Computed values

r2SCAN predicts that the (111) surface of RuIr3 in Pm-3m (8.8 Å film) has an E_vac − E_F of 5.43 eV.